DFT results

DFT-HSE06 run on La5AlSi2O13 (Pm) finished: calculated minimum direct energy gap = 6.15 eV, calculated SOC-corrected band gap = 6.11 eV
r2SCAN+rVV10 run on HfTiCdN (P-3m1), no spin finished: heat of formation = -1.08 eV per atom
DFT-r2SCAN run on Hf2TlC MAX phase finished: elastic shear modulus = 93 GPa, Young's modulus = 228 GPa
PET-MAD run on Ta3Zn3C (Fd-3m), (111) surface finished: ΔE_ads of undissociated H2O (relaxed and computed with an ML potential) = -1.11 eV
r2SCAN+rVV10 run on Rb2VO3 (Cmcm) finished: cell volume per atom = 16.7 Å3/atom
DFT-r2SCAN run on Ta4NiAl (P4/nbm), (221) surface, no spin finished: surface energy per unit area = 2.75 J/m²
r2SCAN+U run on barium nickel uranium oxide Ba2NiUO6 (Fm-3m), Mn at an interstitial site (Mn(i)) finished: excess volume of the cell with one added Mn atom over the pristine cell = 29.4 Å^3, M_tot(host cell + one Mn atom) − M_tot(host cell) = 5 Bohr magnetons
DFT-r2SCAN run on tantalum nickel boride Ta4NiB (P4/nbm), (221) facet, treated as non-magnetic finished: surface energy per unit area = 2.93 J/m²
r2SCANh run on yttrium niobium nitride YNbN2 (P63/mmc) finished: calculated minimum direct energy gap = 0.81 eV, calculated SOC-corrected band gap = 0.44 eV, crystal density = 7.20 g/cm3, signed distance to the hull of all other phases (positive above) = 4 meV atom⁻¹
r2SCAN+rVV10 run on Cs2Si2Se5 (C2/c) finished: crystal density = 3.92 g/cm3, signed distance to the hull of all other phases (positive above) = -42 meV atom⁻¹, crystal binding energy relative to isolated atoms = 3.75 eV per atom
r2SCAN+U run on alpha-MnMoO4 (C2/m), element: O, face: (0 0 1) finished: surface oxygen vacancy formation energy = 3.61 eV
DFT-HSE06 run on Cu2MgSiS4 (I-42m) finished: magnetization M = 0.00 Bohr magnetons per atom
DFT-r2SCAN run on lead cobalt aluminum oxide Pb16CoAlO32 (P2), treated as non-magnetic finished: crystal density = 9.05 g/cm3, crystal binding energy relative to isolated atoms = 3.96 eV per atom, density of states at the Fermi level = 0.117 per eV per atom
DD-RSH-CAM with spin-orbit coupling run on Ag2HgSiSe4 (I-42m) finished: calculated lowest direct band-to-band transition energy minus band gap in DD-RSH-CAM = 0.03 eV
DFT-r2SCAN run on Ti6PtSb (Pm-3), no spin finished: crystal density = 7.53 g/cm3, crystal binding energy relative to isolated atoms = 5.10 eV per atom, density of states at the Fermi level = 0.756 per eV per atom
r2SCAN+rVV10 run on LaAgZnAs2 (P3m1) finished: magnetization M = 0.00 Bohr magnetons per atom
DFT-r2SCAN run on hafnium niobium carbide Hf2NbC3 (P-3m1) finished: cell volume per atom = 12.0 Å3/atom
r2SCAN+rVV10 run on Cs2HgSnTe4 (I-42m) finished: crystal density = 5.86 g/cm3, signed distance to the hull of all other phases (positive above) = -23 meV atom⁻¹, crystal binding energy relative to isolated atoms = 2.70 eV per atom
BEEF-vdW run on Cu7Ag (Pmmm), interstitial F (remark: sensitive to the k-mesh) finished: E_bind (single F interstitial) = 1.06 eV
DFT-PBEsol run on cobalt nickel silicide CoNi7Si8 (P-1), (1-10) facet, treated as non-magnetic finished: surface energy per unit area = 2.07 J/m²
DFT-r2SCAN run on NiGa8Sn7F40 (P1) finished: heat of formation = -2.65 eV per atom
DFT-r2SCAN run on Cd16FeSi15N32 (P1) (remark: the magnetic order is undecided) finished: magnetization M = 0.06 Bohr magnetons per atom
r2SCAN+rVV10 run on Ru-Pt compound Ru2Pt (I4/mmm) finished: bulk elastic modulus = 318 GPa
DFT-r2SCAN run on Fe-Co compound Fe3Co (P4/mmm) finished: cell volume per atom = 11.5 Å3/atom
HSE06 with spin-orbit coupling where it matters, at 300 K run on BaMg3GeN4 (P-1), carriers: electrons finished: HSE06 electron DOS mass = 1.71 m_e
DFT-r2SCAN run on nickel oxide Ni5O8 (R-3m) finished: largest local moment = 1.58 Bohr magnetons, Js = 0.00 T, magnetic energy difference ΔE = E_other − EFM (lowest-energy other order) = -173 meV per magnetic atom
DFT-HSE06 run on rhenium tetraphosphide (P-1) finished: calculated Eg = 0.37 eV
r2SCAN, an upper bound run on Bi3SbO7 (P-1) finished: potential well depth ΔE of the polar state = 0.0 meV atom⁻¹, polarisation switching energy barrier Eb = 0.0 meV atom⁻¹
DFT-r2SCAN run on ditungsten nitride (P63/mmc) finished: crystal density = 17.44 g/cm3, signed distance to the hull of all other phases (positive above) = 72 meV atom⁻¹, crystal binding energy relative to isolated atoms = 7.16 eV per atom, density of states at the Fermi level = 0.53 per eV per atom [measured: W2N (cubic, Fm-3m): density = 17.8 g/cm³ (298 K)]
r2SCAN+rVV10 run on lithium neptunium antimonide LiNpSb2 (P4/nmm) finished: largest local moment = 3.82 Bohr magnetons, Js = 0.00 T, magnitude of the spin polarisation P at the Fermi energy = 0.00 %, magnetic energy difference ΔE = E_other − EFM (lowest-energy other order) = -154 meV per magnetic atom
DFT-r2SCAN run on perovskite potassium metatantalate finished: elastic shear modulus = 135 GPa, Young's modulus = 334 GPa [measured: shear modulus = 124 GPa, Young's modulus = 316 GPa]
r2SCANh run on praseodymium scandium indium oxide PrSc15In16O48 (R3) (remark: 4f moments left out) finished: magnetization M = 0.00 Bohr magnetons per atom